Simulation summary

titanium manganese silicide Ti₈MnSi₂ (Immm); r2SCAN; total magnetic moment per atom 0.00 Bohr magnetons per atom
silver lead copper fluoride Ag₂PbCuF₈ (P1̄); r2SCAN; total magnetic moment per atom 0.00 Bohr magnetons per atom
ZrCoSn intermetallic (P6̄2m); r2SCAN; total magnetic moment per atom 0.00 Bohr magnetons per atom
rubidium iron gallium selenide Rb₂FeGaSe₄ (Fddd); r2SCAN+rVV10; total magnetic moment per atom 0.00 Bohr magnetons per atom
La₂MnNi₉ intermetallic (P4/mmm); r2SCAN; total magnetic moment per atom 0.52 Bohr magnetons per atom
manganese chromium oxide MnCrO₄ (Cmcm); r2SCAN+U; total magnetic moment per atom 0.83 Bohr magnetons per atom; vs observed: Mn0.5Cr0.5O2 (alloy, orthorhombically distorted rutile, CaCl2 type, Pnnm): saturation moment per atom 0.107 μB
cesium uranium vanadium chloride CsUVCl₆ (P312); r2SCAN+U+rVV10; total magnetic moment per atom 0.00 Bohr magnetons per atom
FeNi2RhN (P4/mmm); r2SCAN; total magnetic moment per atom 1.02 Bohr magnetons per atom